* adsorbed SnH$_4$ on alpha-cristobalite SiO$_2$(101), 4.9 single SiOH/nm², coverage 0.61 × 10¹⁴ cm⁻², molecular state: r²SCAN+rVV10 slab deformation energy 0.00 eV, adsorbate strain energy (distortion/interaction analysis) 0.00 eV, interaction energy between the distorted adsorbate and distorted surface -0.27 eV, E$_{ads}$,nl (nonlocal dispersion part of the adsorption energy) -0.16 eV, change in zero-point vibrational energy on adsorption 0.03 eV, harmonic wavenumber of the highest-frequency adsorbate mode 1946 cm-1
* substitutional nitrogen impurity (N_O) in amorphous InGaZnO$_4$ prepared by melt quenching at 270 K/ps, on a fourfold-coordinated O site with Ga (1.83, 1.99 Å) and In (2.21, 2.45 Å) neighbors in the defect-free host: HSE06 (relaxed in HSE06) (remark: a learned potential made the glass; not checked against measurements, and a related check on crystals missed; the RPA puts such levels lower in energy; one site in one model; may include the glass's own relaxation) (+1/−1) charge transition level below the CBM 1.10 eV